Computed values

barium aluminum oxide (Ba$_3$AlO) in Pm$\bar{3}$m, No. 221 was studied in DFT (r2SCAN), where its bulk modulus equals 35 GPa.